{"formula": "SnSi5C3Ge3", "sg": "Pm, monoclinic", "xc": "DFT-PBEsol", "N(E) within ~0.4 eV of EF [states/eV per atom]": 0.229}
{"formula": "NaCrMo2O8", "sg": "C2/c", "xc": "PBE+U", "lattice parameter a [Å]": 9.597, "unit-cell edge length b [Å]": 11.65, "unit-cell parameter c [Å]": 5.029, "cell angle beta (conventional cell) [degrees]": 91.40}
{"formula": "Pb3Sn3C4Ge2", "sg": "P3m1, trigonal", "xc": "DFT (LDA)", "remark": "doubtful: it includes the strain energy of another functional's geometry", "ΔEf [eV/atom]": 0.96}
{"formula": "Ti3WO8", "sg": "Cmmm, orthorhombic", "xc": "DFT-PBE", "atomic volume [Å3/atom]": 10.9}
{"formula": "C", "sg": "Fd-3m, cubic", "xc": "GW (G₀W₀@PBE)", "calculated energy gap [eV]": 5.55, "experimental value": "band gap = 5.5 eV (diamond, 298 K)"}
{"formula": "Sn2CGe", "sg": "R3m, rhombohedral", "case": "(0001) in-plane biaxial strain of +1.5%", "xc": "DFT (LDA)", "N(E) within ~0.2 eV of EF [states/eV per atom]": 0.174, "E_strain [meV atom⁻¹]": 4.025, "average in-plane stress (tensile positive) [GPa]": 2.113}
{"formula": "TaNb3O8", "sg": "Cmmm", "case": "+0.5% uniaxial strain along [001]", "xc": "SevenNet-0 (machine-learned potential)", "E_strain [meV atom⁻¹]": 0.124, "tension-positive uniaxial stress [GPa]": 0.644}
{"formula": "AgRbI2", "sg": "P-3m1, trigonal", "case": "under 2 GPa", "xc": "WC", "remark": "without LO-TO splitting", "top zone-centre optical mode [cm-1]": 112}